{"formula": "bare TiO2 rutile (110) surface", "case": "surface Ti atom (bonded to 5 O, and to O of the adsorbate; 1.0 Å below the adsorbate-free surface's top heavy atom) beside the adsorbed product of the step MeOH → OMe* + H* (MeOH dissociates at a bond to H), adsorbed at an areal density of 0.87/nm²", "xc": "r²SCAN ΔSCF on r²SCAN+rVV10 geometries", "remark": "the product may have lower forms; less sure for a transition metal in a compound", "initial-state contribution to the Ti 2p3/2 core-level shift relative to the substrate peak [eV]": -0.14}
{"formula": "pristine C54 TiSi2(001)", "case": "surface Ti atom (bonded to 8 Si, and to Cl of the adsorbate; 0.1 Å above the adsorbate-free surface's top heavy atom; one of 2 alike) beside intact adsorbed MoCl5, adsorbed at an areal density of 0.64/nm²", "xc": "r²SCAN ΔSCF on r²SCAN+rVV10 geometries", "remark": "its lab check passed, but had no case like this; the thin slab distorts; the surface is metastable, as it has a lower form; at best metastable, as a reacted form is lower", "initial-state contribution to the Ti 2p3/2 core-level shift relative to the substrate peak [eV]": 1.06}